Calculated properties

Task: estimate the SevenNet-l3i5 (machine-learned potential) result for VNi2Si (vanadium nickel silicide) in Fm-3m.
Answer: elastic tensor component C11 212.6 GPa, elastic tensor component C12 220.6 GPa and elastic tensor component C44 43.36 GPa

Task: estimate the DFT (PBE) result for 2H-CuInO2 (+2.4% isotropic strain within the (0001) plane).
Answer: calculated energy gap 0.20 eV

Q: What does DFT (PBE) give for Nb3V3As2 (niobium vanadium arsenide) in R32 ([11-20] axis strained uniaxially by -0.8%)?
A: The average lateral strain is 0.244 %.

Task: estimate the r2SCAN+rVV10 result for Sn3Si5 (tin silicide) in P3m1.
Answer: density of states within about 0.2 eV of the Fermi energy 0.209 states/eV per atom

Q: What does DFT (LDA) give for AlAs2In2Sb in P3m1 (P = 3 GPa)?
A: The lowest zone-center optical phonon frequency (negative if imaginary) is 30.49 cm^-1.

Task: estimate the DFT (PBEsol) result for CoNiGeSi in Pmm2.
Answer: mean atomic volume 11.8 Å3/atom

Q: What does DFT (PBE) give for BrClF2Pb2 in P4mm ([100] axis strained uniaxially by +1.5%)?
A: The mean atomic volume is 22.5 Å3/atom.

Q: What does MACE-MPA-0 (machine-learned potential) give for the Er-Al compound ErAl2 in Fd-3m?
A: The polycrystalline longitudinal sound velocity is 5.078 km/s, the transverse elastic wave velocity in the polycrystal is 3.119 km/s and the elastic-constant Debye temperature TD is 377.3 K.

Task: estimate the DFT (LDA) result for epsilon-ZrH2 in I4/mmm.
Answer: density of states within about 0.2 eV of the Fermi energy 0.188 states/eV per atom, Drude ħω_p (rms average over x, y and z) 3.776 eV, basal-plane Drude plasma energy ħω_p 3.717 eV, unscreened plasma frequency along c 3.892 eV, product of resistivity and electron mean free path, averaged over directions 19.56 10⁻¹⁶ Ω m² and in-plane ρλ product 20.20 10⁻¹⁶ Ω m²

Q: What does DFT (PBEsol) give for HfZrTi2O8 (hafnium zirconium titanium oxide) in Pm (applied [001]–[010] shear of +1.5%)?
A: The calculated lowest direct bandgap is 3.422 eV.

Task: estimate the DFT (PBEsol) result for the Zr-Co-In compound Zr4Co2In5 in P2/m (+3% isotropic strain within the (001) plane).
Answer: longest In bond length in the first coordination shell 3.352 Å and strain component in the direction normal to (001) -2.051 %

Task: estimate the DFT (PBE) result for PtCoO2 in R-3m.
Answer: formation energy per atom -0.86 eV per atom